Calculated properties

SiH3Cl adsorbed on Ni-terminated δ-Ni2Si(100) (axes b < a < c) precovered with 13.4 Si per nm², 1.05 nm² cell
functional: RPBE//rev-vdW-DF2
remark: the same calculation in rev-vdW-DF2 missed its lab check on clean surfaces; it may split as it lands; it binds differently on the clean surface
ΔΔE_ads vs. clean surface (positive = weaker binding): 1.25 eV

a-In–Ga–Zn–O with cation ratio In:Ga:Zn = 2:3:1, O atom (bonded to 2 Ga and 1 Zn; 3.37 Å from the defect) at interstitial H (charge -1; as a hydroxyl; nearest metals Ga at 2.3 Å, Zn at 2.5 Å, Zn at 2.8 Å, Ga at 2.9 Å and In at 2.9 Å)
functional: r2SCAN
remark: such values missed their lab check; a learned potential made the glass; it may ionize in a larger cell; metals trap two of the electrons, and in HSE06 such forms are almost never as stable as charge +1
nuclear quadrupole coupling constant C_Q of ¹⁷O: 5.94 MHz
asymmetry parameter of the nuclear quadrupole interaction: 0.22

amorphous In-Ga-Zn oxide (In:Ga:Zn = 10:1:1), In atom (neighbours O at 2.09, 2.09 and 2.18 Å; H at 2.00 Å; nearest metal In at 2.98 Å; 1.88 Å from the defect) with the most spin in its sphere at an O vacancy holding one H (charge 0; as H on metal; the missing O was bonded to 4 In; nearest metals In at 1.9 Å, In at 2.0 Å, In at 2.5 Å, In at 2.9 Å and In at 4.1 Å)
functional: HSE06 on r2SCAN geometries
remark: not checked against measurements; a learned potential made the glass; it may ionize in a larger cell; this method's Ga and In couplings were 30 to 70% too small in two measured radicals; the isotropic part lacks core polarization; this form is never the stable one in HSE06
isotropic ¹¹⁵In HFCC: 1806 MHz
A_min(¹¹⁵In) (hyperfine principal value of smallest magnitude): 1728 MHz
principal ¹¹⁵In hyperfine coupling constant of intermediate magnitude: 1739 MHz
¹¹⁵In hyperfine interaction along the principal axis of strongest coupling: 1951 MHz

amorphous Ga-Zn oxide (Ga:Zn = 5:1), O atom (bonded to 3 Ga; 3.99 Å from the defect) at an O vacancy (charge 0; the missing O was bonded to 3 Ga; nearest metals Ga at 1.3 Å, Ga at 1.4 Å, Ga at 3.0 Å, Ga at 3.2 Å and Ga at 3.5 Å)
functional: r2SCAN
remark: such values missed their lab check; a learned potential made the glass; includes a lasting rearrangement of the glass
nuclear quadrupole coupling constant C_Q of ¹⁷O: 6.02 MHz
asymmetry parameter of the nuclear quadrupole interaction: 0.77

amorphous InZnO_x (In/Zn = 1/3), O atom (neighbours Zn at 1.94 Å (which has 3 O), Zn at 2.01 Å (4 O), Zn at 2.02 Å (4 O), Zn at 2.15 Å (4 O); 1.52 Å from the defect) at an O vacancy (charge +2; the missing O was bonded to 4 Zn; nearest metals Zn at 1.8 Å, Zn at 1.9 Å, Zn at 2.0 Å, Zn at 2.1 Å and Zn at 3.0 Å)
functional: r2SCAN ΔSCF
remark: not checked against measurements; a learned potential made the glass; without the cell's charged background, about 0.2 eV higher per unit of positive charge
O 1s BE shift vs. mean O BE of the defect-free film: 0.56 eV

the gas-phase ion-pair formation e⁻ + Hf(iPr)(NMe2)3 → Hf(NMe2)3⁺ + iPr⁻ + e⁻
functional: PBE0-D3(BJ)//ωB97X-D3(BJ)
remark: not checked against measurements
0 K thermochemical threshold energy: 8.54 eV

baddeleyite-type hafnium(IV) oxide, C–W defect pair (CO–WHf), charge +2, on the O site with 3 Hf at 2.04 to 2.14 Å, atom: W with 1 C at 1.88 Å and 6 O at 1.99 to 2.14 Å, part of the defect
functional: HSE06 ΔSCF on r2SCAN geometries
remark: such values missed their lab check, which had only other elements
W 4f core-level binding energy shift relative to substitutional W on the Hf site in charge state +2: -2.39 eV

isolated Cr atom on suspended defect-free graphene, strained 4% biaxially in tension
functional: HSE06+rVV10 on r2SCAN+rVV10 geometries
remark: the same calculation in r2SCAN+rVV10 missed its lab check
binding energy at the most stable site, relative to the free atom (positive = bound): 0.49 eV

bare amorphous InGaZnO4 substrate, F atom (in a molecule with no bond to the surface; bonded to C; one of 8 alike) of intact adsorbed octafluorocyclobutane, at a coverage of 0.86/nm²
functional: r2SCAN ΔSCF on r2SCAN+rVV10 geometries
remark: not checked against measurements; one small patch, and a learned potential made the glass
F 1s XPS chemical shift referenced to the F atom bonded to C in the free C4F8 molecule: -0.75 eV
initial-state contribution to the F 1s core-level shift relative to F bonded to C in gas-phase C4F8: 0.31 eV
final-state contribution to the F 1s core-level shift relative to F bonded to C in gas-phase C4F8: -1.06 eV

clean Ge(001)-2×1, reaction SiH2Cl2(g) → SiHCl2* + H* (dissociative adsorption; SiHCl2 goes to the Ge atom and H to the Ga atom) at the two atoms of one dimer (bare Ge and bare Ga), 2.56 nm² cell
functional: r2SCAN+rVV10
d_Si-Ge (new bond, final state): 2.37 Å
d_H-Ga (new bond, final state): 1.55 Å

β-Si3N4 (P63/m), vanadium (V, which isn't a vacancy) on Si's site, charge 0, spin 1/2, about Cs symmetry, nucleus: Si with 4 N at 1.72 to 1.73 Å, 3.08 Å from the atom with the most spin
functional: r2SCAN on HSE06 geometries
remark: the isotropic part lacks core polarization
Si-29 contact hyperfine constant: -17.6 MHz
silicon-29 dipolar hyperfine coupling constant (A∥ − A_iso)/2: -1.40 MHz

short-circuited Ru(0001)/Hf0.5Zr0.5O2(111)/Ru(0001) capacitor with a polar Pca2_1 film, 6 cation planes thick, ordered alloy, hcp Ru strained to fit the film, abrupt single-domain model, polarization counted from cubic fluorite, with Zn in place of all the outermost cations and 1 O removed for each outermost cation at its top interface, polarized toward the top interface, at the interface that the polarization points toward
functional: r2SCAN+rVV10
remark: not checked against measurements; the film reconstructed here
O(film)–Ru(electrode) contacts per unit interface area: 6.6 per nm²
min. contact length (film O to electrode Ru): 2.04 Å
average O–Ru contact length (O in the film, Ru in the electrode): 2.05 Å
Zn(film)–Ru(electrode) contacts per unit interface area: 26.5 per nm²
min. contact length (film Zn to electrode Ru): 2.49 Å
average Zn–Ru contact length (Zn in the film, Ru in the electrode): 2.76 Å

interstitial C near the interface between nitrided SiO2 and the (11-20) face of 4H-SiC, 7.3 Å from interface 2 inside 4H-SiC, 1 C + 2 Si bonds in charge state +2, 1 C + 3 Si in charge state -2
functional: HSE06
remark: one site in one model; shallow levels aren't counted
q(E_F = E_VBM), 4H-SiC: 2 e
defect charge state with the Fermi level at the conduction band edge of 4H-SiC: -2 e

platinum monosilicide (PtSi) (Pnma), rearranged configuration of C initially on the Pt site
functional: PBEsol + defect scattering theory
remark: not checked against measurements; the crystal distorts easily, so it may depend on the cell; a host atom left its site as it relaxed
Tr(Δρ_0)/(3c) (c → 0): 42.5 μΩ cm per at.%
residual resistivity increase per at.% of defects along [100], dilute limit: 40.9 μΩ cm per at.%
dρ_0,b/dc (c → 0): 35.5 μΩ cm per at.%
residual resistivity increase per at.% of defects along [001], dilute limit: 51.1 μΩ cm per at.%

bixbyite diindium trioxide, Cr interstitial (Cr_i), in the lowest-energy configuration along its migration path
functional: r2SCAN
remark: depends on the cell's size; a rival form or path lies close; the supercell may bias an open shell's anisotropy; not checked against measurements
P_min (q = +3, E_F at VBM), lowest principal value of the elastic dipole tensor P_ij (P > 0 for expansion): 8.9 eV
intermediate principal double-force moment of the defect (elastic dipole, positive = expansive), charge +3, Fermi level at the top of the valence band: 8.9 eV
most positive principal value of the elastic dipole tensor for charge state +3, Fermi level pinned at the VBM (positive for an expansive defect): 15.2 eV

wolfram (W) (Pm-3n), vacancy-mediated migration of Be, substitutional on the W site, paired with V_W
functional: r2SCAN
net Bader charge of the Be atom in the transition state: 1.35 e
magnetic moment of Be at the transition state: 0 Bohr magnetons
relaxation volume at the saddle point: -11.9 Å^3
minimum Be-W distance at the transition state: 2.46 Å